Calculated properties

Al4InCuS8 (space group R3m, No. 160), at 300 K by r2SCAN => κ_lat 4.8 W/m·K, lattice thermal conductivity κ_pure of isotopically pure material 4.8 W/m·K, lattice thermal conductivity at a grain size of 100 nm 2.7 W/m·K, phononic thermal diffusivity 2.4 mm²/s, constant-volume heat capacity 1.96 MJ/(m³ K), Cv-weighted anharmonic phonon linewidth as % of frequency 2.1
CaMgSn (space group P-62m), at 600 K by r2SCAN => κ_lat 1.7 W/m·K, lattice thermal conductivity κ_pure of isotopically pure material 1.7 W/m·K, lattice thermal conductivity at a grain size of 100 nm 1.3 W/m·K, phononic thermal diffusivity 1.1 mm²/s, constant-volume heat capacity 1.53 MJ/(m³ K), Cv-weighted anharmonic phonon linewidth as % of frequency 2.7
YCrIrO6 (space group P-31c), at 300 K by r²SCAN+U => a-axis lattice thermal conductivity 8.4 W/m·K, lattice contribution to the b-axis thermal conductivity 8.4 W/m·K, phonon thermal conductivity parallel to c 6.6 W/m·K
Hf2N2Se (space group P6_3/mmc, No. 194), at 300 K by r2SCAN => κ_lat 17 W/m·K, lattice thermal conductivity κ_pure of isotopically pure material 19 W/m·K, lattice thermal conductivity at a grain size of 100 nm 11 W/m·K, phononic thermal diffusivity 7.6 mm²/s, constant-volume heat capacity 2.23 MJ/(m³ K), Cv-weighted anharmonic phonon linewidth as % of frequency 0.62